DFT results

Calculations on Cs3Ga3Sb2AsH3 (R3) with hybrid DFT (HSE06) yield a highest Γ-point phonon frequency of the simulation cell of 1623 cm^-1 and a mixing enthalpy with respect to P3m1 CsGaSbH and P3m1 CsGaAsH of 0.784 meV atom⁻¹.
Calculations on CoIrSb2Te2 (P21) with DFT (r2SCAN) yield a highest Γ-point phonon frequency of the simulation cell of 244.0 cm^-1 and a mixing enthalpy with respect to P213 IrSbTe and P213 CoSbTe of 7.969 meV atom⁻¹.
With GFN1-xTB (tight binding), we obtain for Al2Ga2P3As (Fmm2) a highest Γ-point phonon frequency of the simulation cell of 389.5 cm^-1.
Calculations on CsLiZnS2 (I-4m2) with PET-OMAD-S (machine-learned potential) yield a highest Γ-point phonon frequency of the simulation cell of 436.8 cm^-1.
Calculations on Ruddlesden-Popper Ba2SnO4 (I4/mmm) with DFT-PBEsol yield a highest Γ-point phonon frequency of the simulation cell of 699.2 cm^-1.
With hybrid DFT (HSE06), we obtain for KSePS (Cc) (on the lattice of KSeAsS) a highest Γ-point phonon frequency of the simulation cell of 555.3 cm^-1.
With DFT (r2SCAN), we obtain for Al2B2O7Sr (R32, #155) a highest Γ-point phonon frequency of the simulation cell of 1290 cm^-1.
Calculations on C2CaN2Se2 (C2/c, #15) with DFT (r2SCAN) yield a highest Γ-point phonon frequency of the simulation cell of 2072 cm^-1.
Calculations on CaO4Y2 (Fd-3m, #227) with DFT-PBEsol yield a highest Γ-point phonon frequency of the simulation cell of 550.9 cm^-1.
Calculations on BiSb3Se2Te4 (Pm, #6) with r²SCAN+D3(BJ) yield a highest Γ-point phonon frequency of the simulation cell of 179.2 cm^-1 and a mixing enthalpy with respect to R-3m Sb2SeTe2 and R-3m Bi2SeTe2 of 1.875 meV atom⁻¹.
With DFT (r2SCAN), we obtain for PbCl2-type calcium dichloride a highest Γ-point phonon frequency of the simulation cell of 254.4 cm^-1.
With PET-OMAD-S (machine-learned potential), we obtain for Al3As2GaNP (Amm2, #38) a highest Γ-point phonon frequency of the simulation cell of 591.7 cm^-1 and a mixing enthalpy with respect to Amm2 Al3GaN2As2 and Amm2 Al3GaP2As2 of 81.17 meV atom⁻¹.
Calculations on Br4CaRa (C2/m, #12) with r²SCAN+D4 yield a highest Γ-point phonon frequency of the simulation cell of 174.0 cm^-1.
Calculations on Y6WO12 (R-3) with DFT (r2SCAN) yield a highest Γ-point phonon frequency of the simulation cell of 796.7 cm^-1.
Calculations on Na2GeBr2Cl2 (Cmmm) with hybrid DFT (HSE06) yield a highest Γ-point phonon frequency of the simulation cell of 205.8 cm^-1.
With r²SCAN+D3(BJ), we obtain for SiAs (silicon monoarsenide) (R-3m, #166) a highest Γ-point phonon frequency of the simulation cell of 534.2 cm^-1.
Calculations on KHS (P1) with PET-MAD-S 1.6+D3(BJ) (machine-learned potential) yield a highest Γ-point phonon frequency of the simulation cell of 4329 cm^-1.
With DFT (r2SCAN), we obtain for AgAuPSbSr2 (Cm, #8) a highest Γ-point phonon frequency of the simulation cell of 236.1 cm^-1 and a mixing enthalpy with respect to P-6m2 Sr2Ag2PSb and P-6m2 Sr2Au2PSb of 3.549 meV atom⁻¹.
Calculations on wurtzite mercuric sulfide (P63mc, #186) with DFT (r2SCAN) yield a highest Γ-point phonon frequency of the simulation cell of 282.2 cm^-1.
With DFT-PBEsol, we obtain for Li2MnSe4Sn (I-4, #82) (+1.5% biaxial strain in the (001) plane) a highest Γ-point phonon frequency of the simulation cell of 346.3 cm^-1, a maximum spin magnetic moment on a single atom of 4.141 Bohr magnetons, a strain energy of 0.912 meV atom⁻¹ and an average of the two in-plane principal stresses (tension taken as positive) of 0.385 GPa.
With DFT (LDA), we obtain for AgCuIn2S2Se2 (P1, #1) a highest Γ-point phonon frequency of the simulation cell of 314.3 cm^-1.
Calculations on F6FeIn (P-1, #2) (-1.5% uniaxial strain along [11-20], other dimensions held) with SevenNet-l3i5 (machine-learned potential) yield a highest Γ-point phonon frequency of the simulation cell of 607.7 cm^-1, a strain energy of 0.444 meV atom⁻¹ and an applied uniaxial stress (σ > 0 for tension) of -0.634 GPa.
Calculations on spinel trizirconium tetranitride with hybrid DFT (HSE06) yield a highest Γ-point phonon frequency of the simulation cell of 799.9 cm^-1.
With DFT-PBEsol, we obtain for F2LaLuSe2 (Amm2, #38) a highest Γ-point phonon frequency of the simulation cell of 431.7 cm^-1 and a mixing enthalpy with respect to Cmcm LuSeF and Cmcm LaSeF of 30.60 meV atom⁻¹.